compound & symmetry & case & method & remark & softest optical mode frequency at q = 0 (negative if unstable) [1/cm] \\
\hline
SrEu3Mg4 & P4/mmm & - & PET-OMat-S (machine-learned potential) & - & 37.77 \\
Al8As7Sb & I-42m & - & MACE-MPA-0 (machine-learned potential) & - & 77.42 \\
CS2 & Cmce & at 1 GPa & rVV10 & - & 48.24 \\
tetragonal TiPt$_{2}$Al & P4/mmm & biaxially strained by -3% in the (001) plane & vdW-DF3-opt2 & - & 76.10 \\
orthorhombic Ag$_{2}$ZnF$_{4}$ & Aem2 & - & PET-MAD-S 1.6 (machine-learned potential) & - & -51.39 \\
cubic Cs$_{3}$VTe$_{4}$ & I$\bar{4}$3m & - & DFT (LDA) & - & 27.49 \\
anti-CdCl2-type Cs2O & R-3m & +3% biaxial strain in the (0001) plane, other dimensions held & DFT (LDA) & - & 53.23 \\
hexagonal zirconium dialuminide (ZrAl$_{2}$) & P6$_{2}$22 & - & hybrid DFT (HSE06) & - & -53.31 \\
tetragonal Ba$_{2}$MgZnN & P4/mmm & - & DFT (PBEsol) & - & 31.37 \\
Ba2SnGeO6 & P4/mmm & - & MACE-MPA-0 (machine-learned potential) & - & -144.1 \\
Ni2AgAl4 & R-3m & - & EAM (force field) & - & 86.40 \\
rhombohedral Sr$_{2}$PtLi & R3m & - & PET-MAD-S 1.6 (machine-learned potential) & - & 68.86 \\
rhombohedral ZrRh$_{4}$Ga$_{3}$ & R$\bar{3}$m & - & PET-MAD-S 1.6 (machine-learned potential) & - & 89.14 \\
triclinic Sn$_{2}$H$_{7}$N$_{3}$O$_{2}$ & P$\bar{1}$ & - & rVV10 & - & 32.23 \\
tetragonal ScAgSi$_{2}$ & P4/nmm & - & DFT (PBEsol) & - & 93.07 \\
tetragonal UPtP$_{2}$ & P4/nmm & - & DFT (PBEsol) & - & 49.41 \\
tetragonal SrCuF$_{4}$ & I4$_{1}$/a & - & SevenNet-l3i5 (machine-learned potential) & - & 62.26 \\
Fe5Co2Ni & R3m & - & PET-OMat-S (machine-learned potential) & - & 136.2 \\
monoclinic NaMoW$_{2}$Se$_{3}$ & P2$_{1}$/m & - & SevenNet-0 (machine-learned potential) & - & 36.14 \\
V2MoWS8 & Pmm2 & - & rVV10 & - & 24.81 \\
Pb$_{2}$SSe & - & atomically thin sheet & PET-OMat-S (machine-learned potential) & - & 32.33 \\
LuIrAl & P-62m & -3.6% biaxial strain in the (0001) plane, other dimensions held & DFT (r2SCAN) & - & 84.73 \\
trigonal Ir$_{7}$Mn$_{2}$ & P$\bar{3}$1m & - & PET-OMat-S (machine-learned potential) & not the ground state & 74.68 \\
tetragonal CoGaGe & P4/nmm & - & DFT (LDA) & doubtful & 112.3 \\
tetragonal Ge$_{7}$Si & P$\bar{4}$m2 & [100] axis strained uniaxially by -1% & DFT (PBEsol) & - & 66.20 \\
tetragonal K$_{2}$TeO$_{2}$F$_{4}$ & I4/m & - & SevenNet-l3i5 (machine-learned potential) & - & 62.76 \\
trigonal MgZnSe$_{2}$ & P3m1 & - & PBEsol+D3 & - & 39.76 \\
monoclinic BePbPSb & Cc & - & DFT (PBEsol) & - & 48.27 \\
tetragonal Tl$_{2}$HCl & P4/mmm & - & PET-OMAD-S (machine-learned potential) & - & -462.9 \\
rhombohedral NiB$_{4}$ & R$\bar{3}$m & - & PET-OMat-S (machine-learned potential) & - & 267.9 \\
orthorhombic Co$_{2}$PtPd & Pmmm & - & DFT (r2SCAN) & - & -93.99 \\
tetragonal Ta$_{7}$Mo & I4/mmm & - & DFT (PBEsol) & - & 102.3 \\